DFT results

Q: What does r2SCAN+rVV10 give for OH-terminated amorphous Ta2O5 (restructured, HCl uptake of 3.1 molecules nm⁻²) (lateral cell area of 1.27 nm²) (remark: from a provisional projection; one patch of a glass that a learned potential made; the starting surface has a lower form)?
A: The ⟨ICOHP⟩ of Cl–Ta bonds, added Cl bound to 1 Ta is -4.66 eV and the mean ICOBI per Cl–Ta bond, added Cl with 1 Ta neighbours is 0.76.